DFT results

Crystal & Space group & Case & Theory & Remark & Result \\
\hline
zinc-blende GaAs & F-43m & interstitial Pt, neutral, 1e20 defects/cm³ & r2SCAN + T-matrix and Boltzmann transport & this method missed its lab check; rough, as an atom is too loosely held to be harmonic & mean phonon-defect scattering rate (0.5 THz) 130 ns⁻¹; mean phonon-defect scattering rate (1 THz) 6.7 ns⁻¹; mean phonon-defect scattering rate (1.5 THz) 53 ns⁻¹; mean phonon-defect scattering rate (2 THz) 75 ns⁻¹; mean phonon-defect scattering rate (3 THz) 93 ns⁻¹; mean phonon-defect scattering rate (4 THz) 55 ns⁻¹ \\
ZnO & - & point defect $\mathrm{Cr_{Zn}}$, 1 × 10^20 defects per cm^3, each with charge +2 and 2 unpaired electrons, no phonon scattering by free carriers & HSE06 (partly with r2SCAN force constants) + T-matrix and Boltzmann transport & the same calculation in r2SCAN missed its lab check on dopants that give free carriers; the defect's scattering is probably a little low; leaves out scattering by the defect's spin or reorientation; the longest shear waves are probably too slow & mean phonon-defect scattering rate (0.5 THz) 0.018 ns⁻¹; mean phonon-defect scattering rate (1 THz) 0.23 ns⁻¹ \\
β-Ga$_2$O$_3$ & C2/m, monoclinic & point defect $\mathrm{Ni_{i}}$, 1 × 10^20 defects per cm^3, each with charge +2 and 2 unpaired electrons, no phonon scattering by free carriers & HSE06 (partly with r2SCAN force constants) + T-matrix and Boltzmann transport & the same calculation in r2SCAN missed its lab check on dopants that give free carriers; the defect's scattering is probably a little low; leaves out scattering by the defect's spin or reorientation; the longest shear waves are probably too slow & mean phonon-defect scattering rate (1 THz) 1.2 ns⁻¹ \\
ZnInGaO4 & R3m & Co on Ga's site, ordered model, neutral, 2 unpaired electrons, 1e20 defects/cm³ & r2SCAN + T-matrix and Boltzmann transport & this method missed its lab check; leaves out scattering by the defect's spin or reorientation; the real, disordered material conducts heat much less well & mean phonon-defect scattering rate (1 THz) 0.028 ns⁻¹; mean phonon-defect scattering rate (1.5 THz) 0.16 ns⁻¹; mean phonon-defect scattering rate (2 THz) 0.43 ns⁻¹ \\
InAs & - & point defect $\mathrm{Sn_{As}}$, 1 × 10^20 defects per cm^3, each with charge +1 and 2 unpaired electrons, no phonon scattering by free carriers & HSE06 (partly with r2SCAN force constants) + T-matrix and Boltzmann transport & the same calculation in r2SCAN missed its lab check on dopants that give free carriers; the defect's scattering is probably a little low; leaves out scattering by the defect's spin or reorientation; rough, as its electronic state depends on the k-points & mean phonon-defect scattering rate (0.5 THz) 0.24 ns⁻¹; mean phonon-defect scattering rate (1 THz) 16 ns⁻¹; mean phonon-defect scattering rate (1.5 THz) 91 ns⁻¹; mean phonon-defect scattering rate (2 THz) 55 ns⁻¹ \\